Simulation summary

AM05 predicts that Cs2Li2MgZnS4 [C222] (remark: doubtful: it includes the strain energy of another functional's geometry) has a mixing energy relative to CsLiMgS2 and CsLiZnS2 in the I-4m2 structure of 2.664 meV per atom.